First-principles data

Task: estimate the RPBE ΔSCF on r²SCAN+rVV10 geometries result for a Ru atom (in C9H9O3Ru; bonded to 7 C) of the adsorbed product of the step Ru(dmbd)(CO)3 → C9H9O3Ru* + H* (Ru(dmbd)(CO)3 dissociates at a C-H bond of one of the diene's methyls; dmbd = 2,3-dimethylbutadiene) on Ru(0001) with a quarter monolayer of atomic oxygen adsorbed at hcp hollows in a (2×2) arrangement (adsorption density 0.99 nm⁻²) (remark: its lab check passed, but had no case like this; the product may have lower forms; less sure for a transition metal in a compound).
Answer: binding energy E_b of the ruthenium 3d5/2 level with respect to the Fermi energy after calibration to one experimental line 280.84 eV and Ru 3d5/2 binding energy shift relative to the substrate peak 0.85 eV